Calculated properties

[DFT-PBEsol] VW in Cmmm, (010)-oriented surface, 4.4-Å-thick slab: mean distance to the nearest neighbour = 2.530 Å, distance between the film's outermost nuclei = 2.088 Å, shortest distance between two atoms = 2.468 Å